{"compound": "V2Mo2Ge3Si5", "space_group": "Amm2", "system": "Hf substituting for V (next to 3 Ge and 7 Si), 1 in 6", "method": "HSE06", "substitution energy [eV]": 0.60}
{"compound": "CdZn5S6", "space_group": "#146", "system": "Te atom occupying a S lattice site (Te_S) (site 4 of 4), substituted fraction x = 1/12", "method": "HSE06", "calculated maximum gap around the Fermi energy [eV]": 2.733, "calculated highest occupied to lowest unoccupied eigenvalue gap [eV]": 2.733}
{"compound": "In3Ga2P2Sb3(11-20) surface", "space_group": "#160", "system": "8.6-Å-thick slab", "method": "r²SCAN+D4", "surface formation energy [J/m2]": 0.50}
{"compound": "Rh2NiZn3(10-10) surface", "space_group": "#164", "system": "7.2-Å-thick slab", "method": "HSE12s", "density of states within about 0.2 eV of the Fermi energy [states/eV per atom]": 0.539}
{"compound": "fluorite-type americium(IV) oxide", "system": "neutral O vacancy (V_O), cell size N_atoms = 24", "method": "HSE12s", "total spin magnetic moment of the cell [μ_B]": 42, "maximum spin magnetic moment on a single atom [μ_B]": 5.050}
{"compound": "GdSI", "system": "Bi atom occupying a S lattice site (Bi_S) in a sheet, substituted fraction x = 1/12", "method": "HISS", "remark": "doubtful", "electron affinity χ [eV]": 5.05}
{"compound": "ordered Sn0.8Ge0.2Te(100) surface", "space_group": "#79", "system": "19.7-Å-thick slab", "method": "r2SCAN", "E_vac − E_VBM [eV]": 4.52}
{"compound": "Ti4AlSiN2", "space_group": "P-6m2", "system": "(11-20) surface, 4.4 Å film", "method": "LDA", "density of states within about 0.2 eV of the Fermi energy [states/eV per atom]": 0.769}